First-principles data

[r2SCAN linear response] CaFe2S4 [I422]: spin-wave bandwidth (linear response) = 223 meV, linear-response Curie–Weiss temperature ΘCW = -2027 K, linear-response magnon speed = 105.1 km s⁻¹
[r2SCAN linear response] CsFeS₂ [I-42d]: spin-wave bandwidth (linear response) = 200 meV, linear-response Curie–Weiss temperature ΘCW = -1537 K, linear-response magnon speed = 76.1 km s⁻¹, mean-field T_N from linear-response exchange constants = 1608 K
[r2SCAN linear response] CsCoO₂ [C2]: spin-wave bandwidth (linear response) = 114 meV, linear-response Curie–Weiss temperature ΘCW = -568 K, linear-response magnon speed = 36.6 km s⁻¹